First-principles data

According to PBE+D3(BJ), the ordered Ge0.5Si0.5O2 (110) surface (C2221, no. 20) (slab thickness = 10.2 Å) has an ionization energy of 8.32 eV.
At the PBE0@PBE level, the CsBSe3 (001) surface (P21/c, no. 14) (slab thickness = 11.8 Å) shows an ionization energy of 5.65 eV.
At the DFT-PBEsol level, the NbCoPb (110) surface (F-43m, no. 216) (slab thickness = 10.6 Å) shows an ionization energy of 4.34 eV.
At the DFT-r2SCAN level, the NiNbO4 (001) surface (P2/c, no. 13) (slab thickness = 5.0 Å) shows an ionization energy of 7.04 eV.
According to HSE06@PBE, the ordered Mg0.5Zn0.5O (10-10) surface (R-3m, no. 166) (slab thickness = 3.5 Å) has an ionization energy of 6.78 eV.
At the DFT-PBE level, the AgGaO2 (11-20) surface (P3m1, no. 156) (slab thickness = 4.6 Å) shows an ionization energy of 5.96 eV.
At the DFT (LDA) level, the SnGe2STe2 (010) surface (Cm, no. 8) (slab thickness = 6.3 Å) shows an ionization energy of 5.02 eV.
According to HSE06@PBE, a (010) slab of scotlandite (PbSO3) (slab thickness = 5.3 Å) has an ionization energy of 6.95 eV.
According to DFT-PBEsol, the CdInAlO4 (11-20) surface (R3m, no. 160) (slab thickness = 5.0 Å) has an ionization energy of 5.68 eV.
At the DFT-HSE06 level, the zinc-blende BP (110) surface (F-43m, no. 216) (slab thickness = 8.0 Å) shows an ionization energy of 6.23 eV.
At the HSE06@PBE level, a (110) surface slab of Si2N2O (about 9 Å thick, with arsenic in place of the outermost nitrogen) shows an ionization energy of 5.94 eV.
At the PBE+D3 level, the beta-Ge3N4 (0001) surface (slab thickness = 7.7 Å) shows an ionization energy of 5.96 eV.